Calculated properties

## (13-1) C2F6 surface (C2/m)
r2SCAN+rVV10 results
E_surf: 0.11 J m⁻²

## Au4Ba3Sn4 (Immm)
r2SCAN meta-GGA results
volume: 29.5 Å³/atom

## Ba3Mn2RuO9 (R3m)
r2SCAN+U results
formation energy per atom: -2.39 eV atom⁻¹

## GaPSc2 (Cmcm)
r2SCAN meta-GGA results
formation energy per atom: -1.18 eV atom⁻¹

## CrO6P2 (C2/c)
r2SCAN+U results
calculated density: 3.24 g/cm^3
energy above the convex hull of competing phases: 79 meV/atom

## GeLi3Mg (R3m)
r2SCAN+rVV10 results
a-axis plasma frequency: 4.33 eV
unscreened plasma frequency along b: 4.33 eV
c-axis plasma energy ħω_p: 4.66 eV
maximum plasma frequency over all directions: 4.66 eV

## (011) Na2O7Si2Zn2 surface (Ama2)
r2SCAN meta-GGA results
remark: perhaps lowered by a distortion
E_surf: 0.87 J m⁻²

## Ag5Ba2LaSe6 (C2/m)
r2SCAN meta-GGA results
magnetization M: 0.00 μB per atom

## Sc2Zn (Pnma)
r2SCAN, with independent particles results
k (film, λ = 248 nm): 1.46
film n at 248 nm: 1.43

## (010) BS3Y4 surface (Cmmm)
r2SCAN meta-GGA results
E_surf: 0.87 J m⁻²

## LiN3V2 (C2/m)
r2SCAN meta-GGA results
remark: the magnetic order is undecided
largest atom-resolved magnetic moment: 0.33 μB
saturation magnetization: 0.10 T
spin polarization ratio at the Fermi energy (absolute value): 7 %

## LaNiSi2 (Cmcm), (150) surface, no spin
r2SCAN meta-GGA results
E_surf: 1.35 J m⁻²

## Al6Fe5 (Immm)
r2SCAN+DMFT at 600 K with a fixed double counting, paramagnetic, with an assumed rate for phonons results
DMFT resistivity at 600 K: 139 μΩ cm
DMFT thermopower in the paramagnetic state at 600 K: -12 μV/K

## SrBi2Ta2O9 (I4/mmm), (101) surface
r2SCAN+rVV10 results
E_surf: 1.25 J m⁻²

## Al3LaPt (I4mm)
Eliashberg theory (on r2SCAN's linear response, with PBEsol's spin-orbit correction) results
r2SCAN electronic specific heat coefficient γ, including any spin-orbit correction: 7.99 mJ/(mol K²)
Tc (anisotropic Eliashberg, r2SCAN, any SOC correction included): 0.6 K
EPC constant λ: 0.44
superconducting Tc within the isotropic approximation to Eliashberg theory: 0.5 K
defect-free London length λL calculated with r2SCAN, including the spin-orbit correction if any: 55 nm
r2SCAN superconducting coherence length in the clean limit, including any spin-orbit correction: 970 nm

## SiVZr (P4/nmm)
r2SCAN, from the Fermi surface results
average plasma frequency: 3.66 eV

## (010) GeLiO4Sc surface (Pnma)
r2SCAN meta-GGA results
E_surf: 1.06 J m⁻²

## N5Ti6 (C2/m)
anisotropic Eliashberg theory in r2SCAN results
Tc (anisotropic Eliashberg, r2SCAN, any SOC correction included): 3.5 K

## Sc3InS6 (C2/c), temperature: 900, bands: hse06, carriers: holes, doping: 19
strained cells' stresses (r2SCAN) results
AMSET input longitudinal modulus: 103 GPa

## (110) BeS4Zn3 surface (I-42m)
r2SCAN meta-GGA results
E_surf: 0.58 J m⁻²

## ZrVN (P4/nmm)
r2SCAN meta-GGA results
formation energy per atom: -1.36 eV atom⁻¹

## Mg3NiO4 (Pm-3m), temperature: 300, grain: 20
DFT (PBEsol) results
PBEsol-BTE ratio of four-phonon to total scattering for heat-transporting modes at T = 300 K: 8.1 %
MFP above which phonons contribute half of κL at 300 K from the Boltzmann transport equation with PBEsol: 148.7 nm

## (11-1) BaGa4O7 surface (C2/c)
r2SCAN meta-GGA results
remark: perhaps lowered by a distortion
E_surf: 1.07 J m⁻²

## (102) AsSbSe3 surface (Pnma)
r2SCAN+rVV10 results
E_surf: 0.25 J m⁻²

## Hf2N (P4_2/mnm)
r2SCAN+rVV10 results
magnetization M: 0.00 μB per atom

## SnGe4Te4Se (R3m)
perturbation theory (r2SCAN) results
ε∞ used in AMSET: 34.1

## geikielite (MgO3Ti)
G₀W₀@r2SCAN, with spin-orbit coupling where it matters, averaged at 300 K, over all directions results
avg. mh* at the G0W0 level: 4.08 mₑ

## Na5Pd2Tl5 (R-3m)
r2SCAN meta-GGA results
volume: 23.9 Å³/atom

## Cr8MgMn3O16 (P-4m2)
r2SCAN+U results
remark: without scattering by spins
lattice thermal conductivity along the a axis at 300 K from the Boltzmann transport equation with r2SCAN+U: 32.01 W m-1 K-1
r2SCAN+U phonon thermal conductivity in the b direction at 300 K from the Boltzmann transport equation: 32.01 W m-1 K-1
c-axis lattice thermal conductivity at 300 K from the Boltzmann transport equation with r2SCAN+U: 31.37 W m-1 K-1
maximum directional κL at 300 K from the r2SCAN+U phonon Boltzmann transport equation: 32.01 W m-1 K-1
average lattice thermal conductivity of the isotopically pure crystal at 300 K (BTE, r2SCAN+U): 32.08 W m-1 K-1

## GeLaNi2Sb (P4/nmm)
r2SCAN+rVV10 results
rigidity modulus: 47 GPa
modulus of elasticity in tension: 124 GPa

## ordered Mg2Ge0.5Si0.5 (R-3m), temperature: 300, bands: hse06, carriers: electrons, doping: 19
AMSET without the carriers' screening of phonons (r2SCAN's bands fitted to HSE06's, with spin-orbit coupling) results
n-type Seebeck coefficient S (10¹⁹ cm⁻³, 300 K, AMSET): -206 μV/K
AMSET-calculated power factor (PF) at 300 K, maximised over electron concentration: 15.6 μW/(cm K²)
AMSET power factor at 300 K and optimal electron doping along the most favourable axis: 15.8 μW/(cm K²)
AMSET peak σS² along the most favourable axis divided by σS² along the least favourable axis at equal n-type doping and 300 K: 1.0
maximum figure of merit zT under electron doping at 300 K using an assumed lattice thermal conductivity: 0.37

## HfOS (P213)
an optimally tuned hybrid (PBE-based, with a spin-orbit correction) results
offset of the lowest direct gap above the band gap, calculated with the optimally tuned hybrid: 0.83 eV